Compound  Symmetry  Theory  Result
SrIr2Zn5  Immm, no. 71  DFT (r2SCAN)  interband contribution to ε_2 at 0.5 eV 65; interband contribution to ε_2 at 0.75 eV 29; interband contribution to ε_2 at 1 eV 18; interband contribution to ε_2 at 1.25 eV 16; interband contribution to ε_2 at 1.5 eV 19; interband contribution to ε_2 at 2 eV 17
C12H8CuIN2  P-1  hybrid DFT (HSE06)  computed band-gap energy 2.0 eV
AgB2S4O16  P-1, no. 2  hybrid DFT (HSE06)  computed minimum vertical gap between the valence and conduction bands 2.55 eV
SnSb2F8  C2/m  r²SCAN+rVV10  computed minimum vertical gap between the valence and conduction bands 3.52 eV; computed band gap including spin-orbit coupling 3.48 eV
Sr2MgNi4Ge3  P-4m2, no. 115  DFT (r2SCAN)  CIELAB lightness L* 79; CIELAB a* 1; CIELAB b* 12; metric chroma C*_ab 12
Hf2AlBi3  P-4m2  DFT (r2SCAN)  average atomic basin volume of hafnium from Bader analysis 16.9 Å³; average atomic basin volume of aluminum from Bader analysis 16.9 Å³; average atomic basin volume of bismuth from Bader analysis 31.3 Å³
bismuth antimonide (BiSb)  P2/m, no. 10  r²SCAN+rVV10  absorption cross section per particle volume (C_abs/V) for a small sphere immersed in water, 400 to 700 nm 7.4 μm²/μm³; absorption cross section per particle volume (C_abs/V) for a small sphere immersed in water, 700 to 1350 nm 2.4 μm²/μm³
BaSnP2  I-42d  r²SCAN + SOC  spin splitting of the valence band 0.00 meV; conduction-band spin splitting 3 meV
V13Mo3  Amm2, no. 38  DFT (r2SCAN)  Re ε_r at 633 nm wavelength -0.79; imaginary part of the dielectric function at 633 nm 26
CaYIr2Al  Imm2, no. 44  DFT (r2SCAN)  closest Ir–Al contact distance 2.52 angstrom; closest Y–Ir contact distance 2.96 angstrom; closest Ca–Ir contact distance 2.99 angstrom
Ba3GdRe2O9  P63/mmc, no. 194  DFT (r2SCAN)  formation energy per atom -2.7 eV/atom
Mg14MnFeO16  Pmmm  r²SCAN+U  m_e* along a 0.36 mₑ; electron effective mass m_e* along the c direction 0.37 mₑ; m_e*[010] 0.37 mₑ